{"compound": "α-cristobalite SiO2(101) with 4.9 × 10¹⁴ NH2 cm⁻²", "system": "etch step (*O)2Si(OH)2 + H2O(g) + H2O(g) → (*O)Si(OH)3 + *OH + H2O(g) (H2O breaking the Si-O back bond, with a second H2O as the proton's relay; once the site has reacted with 1 H2O), 1.63 nm² surface cell", "method": "rev-vdW-DF2//r²SCAN+rVV10", "remark": "r2SCAN+rVV10 missed its lab check on barriers; a higher saddle may lie on the way; a lower path may exist; the surface is metastable, as it has a lower form", "energy barrier from the adsorbed reactants to the transition state [eV]": 0.96, "transition-state energy relative to the separated reactants [eV]": -0.09, "reverse activation energy relative to the adsorbed products [eV]": 0.46}